DFT results

r2SCAN+rVV10 with HSE06 band edges gives trigonal ZrS2 (0001) on an orthorhombic CrSBr (001) substrate a valence band step from CrSBr to ZrS2 of 0.202 eV and a conduction band step from CrSBr to ZrS2 of 0.140 eV.
r2SCAN+rVV10 gives Ga7InHg4O16 in R-3m, rhombohedral a B0 of 175 GPa.
r2SCAN+rVV10 gives 3R-CuCrO2 (1-102) with a cubic ZnTe (110) overlayer, coincidence cell 2 an interface separation energy of 0.765 J/m^2, a shortest nearest-neighbour distance across the interface of 2.05 Å and an interface dipole potential of 0.375 eV.
r2SCAN+rVV10 with HSE06 band edges predicts that tetragonal AgInSe2 (103) on a chalcopyrite CuInTe2 (103) substrate has a valence band step from CuInTe2 to AgInSe2 of -0.619 eV and a conduction band step from CuInTe2 to AgInSe2 of -0.568 eV.
r2SCAN+rVV10 predicts that t-ZrO2 (100) with an orthorhombic SrCO3 (101) overlayer, coincidence cell 2 has an interface separation energy of 1.09 J/m^2, a shortest nearest-neighbour distance across the interface of 2.23 Å and an interface dipole potential of -1.07 eV.
HSE06 with r2SCAN's spin-orbit shift gives the 2D heterostructure ZrSe3/BiOI a computed band gap Eg of BiOI of 2.01 eV and a computed band gap Eg of ZrSe3 of 1.22 eV.
r2SCAN+rVV10 predicts that Fm-3m LaS(100) on Immm V3B4(110), fit 2 has an interface separation energy of 2.19 J/m^2, a shortest nearest-neighbour distance across the interface of 2.55 Å and a ΔΦ (LaS relative to V3B4) of -2.79 eV.
a dielectric-dependent hybrid + spin-orbit coupling predicts that CaSnO3/AgNbO3 on La0.5Y0.5ScO3(001) (remark: this method failed a lab check: barrier for electrons) has a conduction band step from CaSnO3 to AgNbO3 of -1.07 eV.
r2SCAN+rVV10 gives tetragonal CuInSe2 (110) with a cubic NaCl (100) overlayer an interface separation energy of 0.299 J/m^2, a shortest nearest-neighbour distance across the interface of 2.70 Å and an interface dipole potential of -1.38 eV.
r2SCAN+rVV10 with HSE06 band edges predicts that α-CaF2 (110) on a cubic SrTiO3 (110) substrate has a valence band step from SrTiO3 to CaF2 of -3.03 eV and a conduction band step from SrTiO3 to CaF2 of 3.12 eV.
DFT-r2SCAN gives Er on Si(111) a specific interface energy γi of -1.64 J/m^2.
r2SCAN+rVV10 with HSE06 band edges predicts that cubic BaF2 (111) on an α-CaF2 (111) substrate has a valence band step from CaF2 to BaF2 of 0.425 eV and a conduction band step from CaF2 to BaF2 of -0.232 eV.